First-principles data

Crystal, Symmetry, Case, Functional, Remark, Result
Al2MgO4 spinel, -, "substitutional Cr on the Mg site (Cr_{Mg}), in the growth that favours it most, with chemical potentials relative to the elements of 0 eV for Cr and -2.14 eV for Mg", r2SCAN with HSE06 band edges, an unsure finite-size correction; not checked against measurements, formation energy with Fermi level at valence band top (charge +4) -6.08 eV; formation energy with Fermi level at valence band top (charge +3) -5.86 eV
"Si(111) with a full layer of H, one on each top Si atom", -, "etch step I(g) → I (on the site's own Ge), with the surface's Ge-I parted (the first reaction of I• near the Ge-Si back bond of (*Si)GeI3), 1.15 nm² cell", transition-state theory on HSE06-D3(BJ)//r2SCAN+rVV10 with a ωB97M-V cluster correction, r2SCAN+rVV10 missed its lab check on barriers; a barrierless path may exist; another bond may react more easily; its electronic state is in doubt; semilocal DFT tends to lower or remove radicals' barriers; without the halogen atom's spin-orbit coupling, "log10 of the rate of crossing the barrier in s⁻¹ (from the gas at 1 Torr, per free site, 25 °C) -13.4; log10 of the rate of crossing the barrier in s⁻¹ (from the gas at 1 Torr, per free site, 250 °C) -5.9; log10 of the rate of crossing the barrier in s⁻¹ (from the gas at 1 Torr, per free site, 600 °C) -1.9"
monoclinic As2Se3, P21/c, "Na on As's site, on the 4e site with 3 Se neighbours at a mean 2.42 Å", DD-RSH-CAM, a further charge may be stable, highest stable charge 2 e; lowest stable charge -2 e
cubic In2O3 (space group Ia-3) in which Tl replaces 3.12% of the In atoms (9.5×10²⁰ cm⁻³), -, "periodic array of neutral dopants, site beside 6 O, at the undoped r2SCAN lattice, site symmetry 2, no spin-orbit coupling", TASK on r2SCAN geometries, "not checked against measurements; another form is close in energy, and other methods may prefer it", shift on doping of the lowest level into which the valence band edge splits 0.000 eV; spectral weight of the lowest level into which the valence band edge splits 73 %; shift on doping of the second-lowest level into which the valence band edge splits 0.066 eV; spectral weight of the second-lowest level into which the valence band edge splits 22 %
a free-standing (111) film of 5 cation layers cut from monoclinic (P21/c) ZrO2, -, with 1 HF taken up on each face per 49 Å² cell, PBEsol on r2SCAN+rVV10 geometries, not checked against measurements; sensitive to the arrangement of H, magnitude of the difference between its faces' vacuum levels 0.00 eV
gas-phase reaction SiMe2(NMe2)2 + NH3 → SiMe(NH2)(NMe2)2 + CH4, -, -, ωB97M-V//PBE0-D3(BJ), not checked against measurements; the barrier from the reactants' complex may be much higher, "activation enthalpy at 298 K (one step, from separated reactants) 215.3 kJ/mol; Gibbs energy of activation at 298 K and 1 bar (one step, from separated reactants) 264 kJ/mol; Gibbs energy of activation at 500 K and 1 bar (one step, from separated reactants) 296 kJ/mol; Gibbs energy of activation at 700 K and 1 bar (one step, from separated reactants) 328 kJ/mol"
In_Al defect near the interface between amorphous Al2O3 and the amorphous InGaZn4O7 beneath it, -, "0.9 Å into the amorphous Al2O3 from interface 1, at a site bonded to 4 O", HSE, one site in one model; this method missed its lab check, isotropic O-17 hyperfine coupling of the atom with the most spin (charge state +1) -45.9 MHz
fluorine-containing Σ = 3 (110) twist boundary in body-centred cubic Mo, -, "interstitial, 1.19 solute atoms per nm²", PBEsol + Landauer transport, the same calculation in r2SCAN missed its lab check on pure metals' clean boundaries; may not be converged, specific resistance added to the clean boundary's 0.118 fΩ m²; specific resistance 0.859 fΩ m²; mean electron reflection probability 50.7 %; Landauer conductance per area 0.5899 ×10¹⁵ S/m²